Computed values

crystal	symmetry	functional	remark	result
monoclinic Ca1 Ni1 O4 Rh1	#15	r2SCAN+U	-	bulk modulus B0 125 GPa
monoclinic Na1 P2 Pr1 S6	#14	r2SCAN	4f levels left out	E above hull 0.0 meV/atom; volumetric mass density 3.04 g/cm3
hexagonal As4 Pd6 Sr1	#187	r2SCAN	-	ratio of absorption cross-section to particle volume for a small sphere suspended in water at wavelengths of 400 to 700 nm 22 μm²/μm³; ratio of absorption cross-section to particle volume for a small sphere suspended in water at wavelengths of 700 to 1350 nm 6.1 μm²/μm³
monoclinic Mn1 Ni1 Te3 Zn1	#11	r2SCAN+rVV10	-	N(EF) including spin-orbit coupling 0.35 per eV per atom